We ran r2SCAN+rVV10 on CrKTe (space group P4/nmm) and found that its E$_{form}$ is -0.6 eV atom⁻¹.

We ran RPBE on the AlPd (100) surface (space group P2$_{1}$3) (remark: on (100), nearest to Pd) and found that its DFT-RPBE H$_{2}$ dissociation barrier starting from the gas-phase molecule is 0.53 eV, its E$_{TS}$ for H$_{2}$ dissociation in RPBE is 0.53 eV and its RPBE energy of H$_{2}$ fragments coadsorbed on neighboring sites is 0.18 eV.